Simulation summary

With PBEsol on HSE06 geometries, we obtain for Al on Ga's site next to Mg on Ga's site in wurtzite GaN (space group P63mc) (charge 0, spin 1/2, about C1 symmetry, nucleus: Ga with 4 N at 1.91 to 1.96 Å, 5.0 Å from the atom with the most spin) (remark: may not be the lowest state of this charge; not fully relaxed; the cell is far too small for this state; not a gapped ground state in this method; the isotropic part lacks core polarization) an isotropic hyperfine parameter a(⁶⁹Ga) of -15.0 MHz and a ⁶⁹Ga anisotropic hyperfine parameter b (A∥ = a + 2b) of 1.10 MHz.
Calculations on O on As's site next to interstitial H in zinc-blende GaAs (space group F-43m) (charge +1, spin 1/2, about Cs symmetry, nucleus: Ga with 4 As at 2.45 to 2.46 Å, 3.95 Å from the atom with the most spin) with DD-PBE0 on HSE06 geometries (remark: this charge is never the stable one; the isotropic part lacks core polarization) yield an isotropic hyperfine parameter a(⁶⁹Ga) of 87.5 MHz and a ⁶⁹Ga anisotropic hyperfine parameter b (A∥ = a + 2b) of 5.40 MHz.
Calculations on a nearest-neighbor V_Ga–In_Ga pair in β-gallium(III) oxide (charge -2, spin 1/2, on the Ga site with 4 O at a mean 1.84 Å and the Ga site with 6 O at a mean 2.00 Å, about Cs symmetry, nucleus: Ga with 4 O at 1.83 to 1.87 Å, 3.23 Å from the atom with the most spin, mean of 2 alike) with DD-PBE0 on HSE06 geometries (remark: the isotropic part lacks core polarization) yield an isotropic hyperfine parameter a(⁶⁹Ga) of -3.11 MHz and a ⁶⁹Ga anisotropic hyperfine parameter b (A∥ = a + 2b) of 0.42 MHz.
With HSE, we obtain for Ga_P in GaP (gallium(III) phosphide) (charge 0, spin 1, about C3v symmetry, nucleus: Ga with 4 P at 2.36 to 2.37 Å, 5.96 Å from the atom with the most spin, mean of 6 alike) (remark: the ground state is unsure; the isotropic part lacks core polarization) an isotropic hyperfine parameter a(⁶⁹Ga) of 17.7 MHz and a ⁶⁹Ga anisotropic hyperfine parameter b (A∥ = a + 2b) of 3.02 MHz.
Calculations on a nearest-neighbor Ti_Mg–Ga_Mg pair in MgO (magnesia) (charge -1, spin 1, about C2v symmetry, nucleus: Ga with 6 O at 2.18 to 2.43 Å, part of the defect, 2.74 Å from the atom with the most spin) with PBEsol on HSE06 geometries (remark: the isotropic part lacks core polarization) yield an isotropic hyperfine parameter a(⁶⁹Ga) of -341 MHz and a ⁶⁹Ga anisotropic hyperfine parameter b (A∥ = a + 2b) of 1.49 MHz.
Calculations on Ga on Ge's site next to S on Ge's site in diamond-cubic Ge (space group Fd-3m) (at the measured lattice, charge 0, spin 1/2, about C3v symmetry, nucleus: Ga with 3 Ge at 2.43 Å and 1 S at 2.52 Å, part of the defect, 4.03 Å from the atom with the most spin) with DD-PBE0 on HSE06 geometries (remark: the cell is far too small for this state; sensitive to the k-mesh; the isotropic part lacks core polarization) yield an isotropic hyperfine parameter a(⁶⁹Ga) of 27.2 MHz and a ⁶⁹Ga anisotropic hyperfine parameter b (A∥ = a + 2b) of 2.10 MHz.
Calculations on W_In in InGaZnO4 (IGZO) (space group P2/m) (Ga and Zn ordered in rows, charge +1, spin 1, on the In site with 6 O at a mean 2.19 Å, about C2h symmetry, nucleus: Ga with 5 O at 1.86 to 2.16 Å, 3.61 Å from the atom with the most spin, mean of 2 alike) with r²SCAN on HSE06 geometries (remark: sensitive to the k-mesh; rough, as it's sensitive to the k-mesh; the isotropic part lacks core polarization; in a test radical the isotropic part was over 25% off the all-electron value) yield an isotropic hyperfine parameter a(⁶⁹Ga) of 15.2 MHz and a ⁶⁹Ga anisotropic hyperfine parameter b (A∥ = a + 2b) of 0.70 MHz.
Calculations on Ga on In's site next to interstitial O in bixbyite In2O3 (space group Ia-3) (charge +1, spin 1/2, on the In site with 6 O at a mean 2.19 Å, about C1 symmetry, nucleus: Ga with 6 O at 1.90 to 2.21 Å, part of the defect, 2.01 Å from the atom with the most spin) with HSE (remark: the isotropic part lacks core polarization) yield an isotropic hyperfine parameter a(⁶⁹Ga) of -32.9 MHz and a ⁶⁹Ga anisotropic hyperfine parameter b (A∥ = a + 2b) of -0.69 MHz.